Calculated properties

rhombohedral La2BiAs in R-3m, No. 166 | rMS-RPBEl | mean density of states in a window of roughly ±0.2 eV centred on E_F 0.147 states/eV per atom
V2W3 in R-3m | r²SCAN+D3(BJ)-ATM | mean density of states in a window of roughly ±0.2 eV centred on E_F 0.528 states/eV per atom
cubic RuRh2In in Fm-3m, No. 225 | BLYP | mean density of states in a window of roughly ±0.2 eV centred on E_F 1.530 states/eV per atom | Fermi velocity averaged over the Fermi surface 1.644 10⁵ m/s | spin polarization P close to the Fermi level -53.62 % | highest spin moment of any atom 1.622 μ_B
TaZr2SiC4 in P3m1, at 4.5 GPa | DFT (LDA) | mean density of states in a window of roughly ±0.2 eV centred on E_F 0.443 states/eV per atom
ZnNbF6 in P312, at 5 GPa | rSCAN | mean density of states in a window of roughly ±0.2 eV centred on E_F 1.357 states/eV per atom
monoclinic SnMoSe4 in Cm, No. 8 | DFT (r2SCAN) | mean density of states in a window of roughly ±0.2 eV centred on E_F 0.407 states/eV per atom
hexagonal Hf4AlC2As in P-6m2, No. 187 | rSCAN | mean density of states in a window of roughly ±0.2 eV centred on E_F 0.394 states/eV per atom
C40 tantalum disilicide | rSCAN | mean density of states in a window of roughly ±0.2 eV centred on E_F 0.328 states/eV per atom
L12 Ni3Fe in Pm-3m, -1% uniaxial strain along [110] | DFT (LDA) | mean density of states in a window of roughly ±0.2 eV centred on E_F 0.845 states/eV per atom | Fermi velocity averaged over the Fermi surface 2.600 10⁵ m/s | spin polarization P close to the Fermi level -62.56 % | highest spin moment of any atom 2.708 μ_B | energy relative to the unstrained structure 1.086 meV per atom | axial stress under uniaxial loading (tensile positive) -3.345 GPa [measured: unstrained Ni3Fe (Pm-3m): ordered moment 3 μB (for Fe, ordered alloy, approximate value, neutron scattering)]
orthorhombic TaVW2 in Imm2, No. 44 | hybrid DFT (HSE06) | mean density of states in a window of roughly ±0.2 eV centred on E_F 0.701 states/eV per atom | Fermi velocity averaged over the Fermi surface 5.268 10⁵ m/s
trigonal CaAl2SiSn in P3m1, No. 156, in the SrAl2SiSn lattice | r²SCAN+SOC | mean density of states in a window of roughly ±0.2 eV centred on E_F 0.161 states/eV per atom
orthorhombic ScPdAg in Cmcm, No. 63, in the ScPdZn lattice | DFT-PBEsol | mean density of states in a window of roughly ±0.2 eV centred on E_F 0.584 states/eV per atom | orientationally averaged unscreened plasma frequency 4.772 eV | product of resistivity and electron mean free path, averaged over directions 11.66 10⁻¹⁶ Ω m²
hexagonal ScIrSi in P-62m, No. 189 | DFT (LDA) | mean density of states in a window of roughly ±0.2 eV centred on E_F 0.326 states/eV per atom
ω-titanium | DFT (LDA) (remark: doubtful: the average over energy may be far from the value at the Fermi level itself, and can even change the other way) | mean density of states in a window of roughly ±0.2 eV centred on E_F 0.993 states/eV per atom
TiMoSSe3 in P3m1 | HSE06+D3(BJ) | mean density of states in a window of roughly ±0.2 eV centred on E_F 0.146 states/eV per atom
monoclinic Si3C in C2/m, No. 12, under biaxial strain of -1.5% in the (001) plane | optB86b-vdW | mean density of states in a window of roughly ±0.2 eV centred on E_F 0.267 states/eV per atom
B2 CoFe | DFT (r2SCAN) | mean density of states in a window of roughly ±0.2 eV centred on E_F 0.341 states/eV per atom | Fermi velocity averaged over the Fermi surface 6.675 10⁵ m/s | spin polarization P close to the Fermi level -24.78 % | highest spin moment of any atom 3.103 μ_B [measured: ordered moment 2.9 μB (for Fe, ordered alloy, neutron diffraction and magnetometer)]
tetragonal HfPt2Si2 in I4/mmm, No. 139 | r²SCAN+rVV10 | mean density of states in a window of roughly ±0.2 eV centred on E_F 0.565 states/eV per atom
ScPt2Cd in I-4m2 | AM05 | mean density of states in a window of roughly ±0.2 eV centred on E_F 0.348 states/eV per atom | Fermi velocity averaged over the Fermi surface 5.605 10⁵ m/s
orthorhombic ordered Si0.5Ge0.125Sn0.375 in Pmm2, No. 25 | rVV10 | mean density of states in a window of roughly ±0.2 eV centred on E_F 0.046 states/eV per atom
cubic ScCu3 in Fm-3m, No. 225, in the ScZn3 lattice | r²SCAN+SOC | mean density of states in a window of roughly ±0.2 eV centred on E_F 0.628 states/eV per atom | Fermi velocity averaged over the Fermi surface 5.465 10⁵ m/s
tetragonal BaAu3Si in I4mm, No. 107 | DFT-PBEsol | mean density of states in a window of roughly ±0.2 eV centred on E_F 0.400 states/eV per atom | orientationally averaged unscreened plasma frequency 4.080 eV | ω_p (basal plane) 4.034 eV | ħω_p,c 4.169 eV | product of resistivity and electron mean free path, averaged over directions 18.17 10⁻¹⁶ Ω m² | basal-plane ρλ 17.97 10⁻¹⁶ Ω m²
δ-Al3Ni2 | r²SCAN+rVV10 | mean density of states in a window of roughly ±0.2 eV centred on E_F 0.238 states/eV per atom
orthorhombic Ti2NbGe2Si4 in C222, No. 21 | HSEsol | mean density of states in a window of roughly ±0.2 eV centred on E_F 0.237 states/eV per atom